First-principles data

Au impurity in zirconium diboride (P6/mmm) (Δμ_i ≤ 0 and vacancy E_f ≥ 0 as the only bounds on the rich limits, no limits from other compounds) was studied in RPBE on r²SCAN geometries (remark: the same calculation in r2SCAN missed its lab check; may not be converged with the cell's size; this route is in doubt), where its equilibrium activation energy of diffusion by Zr vacancies, from its most stable site (Zr-rich) equals 12.15 eV and its equilibrium activation energy of diffusion by Zr vacancies, from its most stable site (B-rich) equals 6.09 eV.
Dissolved Re in ZrC (Fm-3m) (rich limits set by the pure elements or spontaneous vacancies, ignoring other compounds) was studied in RPBE on r²SCAN geometries (remark: the same calculation in r2SCAN missed its lab check; this route is in doubt), where its equilibrium activation energy of diffusion by Zr vacancies, from its most stable site (Zr-rich) equals 10.21 eV and its equilibrium activation energy of diffusion by Zr vacancies, from its most stable site (C-rich) equals 9.34 eV.